Task: estimate the r²SCAN result for rhombohedral Ba4N2HBr (space group R-3m, no. 166) (+0.75% biaxial strain in the (0001) plane).
Answer: strain-induced change in total energy 0.717 meV per atom and ⟨σ∥⟩ (tension positive) 0.572 GPa

Q: What does PBEsol give for InGa3N4 (space group Amm2) (+2% biaxial strain in the (001) plane, other dimensions held)?
A: The strain-induced change in total energy is 9.943 meV per atom and the ⟨σ∥⟩ (tension positive) is 6.860 GPa.

Q: What does rev-vdW-DF2 give for Sn2Ge3SeTe4 (space group R3m) (-1.6% biaxial strain in the (11-20) plane)?
A: The strain-induced change in total energy is 3.648 meV per atom and the ⟨σ∥⟩ (tension positive) is -1.282 GPa.

Q: What does rVV10 give for ZrTiS6 (space group Pm) (+5.4% shear strain between [010] and [001])?
A: The strain-induced change in total energy is 3.340 meV per atom and the shear stress is 0.941 GPa.

Q: What does PET-MAD-S 1.6 (machine-learned potential) give for rhombohedral HgInPTe (space group R3m, no. 160) (+3% biaxial strain in the (10-10) plane, other dimensions held)?
A: The strain-induced change in total energy is 20.21 meV per atom and the ⟨σ∥⟩ (tension positive) is 3.351 GPa.

Task: estimate the PBEsol result for trigonal ordered GaP0.75As0.25 (space group P3m1, no. 156) (+1% biaxial strain in the (11-20) plane).
Answer: strain-induced change in total energy 2.260 meV per atom and ⟨σ∥⟩ (tension positive) 1.730 GPa

Q: What does Stillinger-Weber (force field) give for monoclinic ordered CdS0.25Se0.75 (space group Pm, no. 6) (-0.8% biaxial strain in the (001) plane)?
A: The strain-induced change in total energy is 1.194 meV per atom and the ⟨σ∥⟩ (tension positive) is -0.918 GPa.

Q: What does SevenNet-l3i5 (machine-learned potential) give for Hg5SSeTe3 (space group R3m) (+1% uniaxial strain along [0001])?
A: The strain-induced change in total energy is 0.510 meV per atom and the uniaxial normal stress (compression negative) is 0.486 GPa.

Task: estimate the MACE-MPA-0 (machine-learned potential) result for tetragonal LaCuAl2Ga (space group I4mm, no. 107) (-1.5% biaxial strain in the (001) plane).
Answer: strain-induced change in total energy 3.333 meV per atom and ⟨σ∥⟩ (tension positive) -1.853 GPa

Q: What does r2SCAN+D3(BJ) give for monoclinic Al2S3 (aluminum sulfide) (space group C2/m, no. 12) (-3% biaxial strain in the (001) plane)?
A: The strain-induced change in total energy is 17.31 meV per atom and the ⟨σ∥⟩ (tension positive) is -4.343 GPa.

Q: What does r2SCAN+rVV10 give for Hg6ZnS2Se5 (space group R3m) (+3.38% shear strain between [0001] and [1-100])?
A: The strain-induced change in total energy is 1.149 meV per atom and the shear stress is 0.406 GPa.

Q: What does r²SCAN give for Ba4SiGeS4Se4 (space group Pm) (+1.5% uniaxial strain along [010], other dimensions held)?
A: The strain-induced change in total energy is 1.206 meV per atom and the uniaxial normal stress (compression negative) is 0.852 GPa.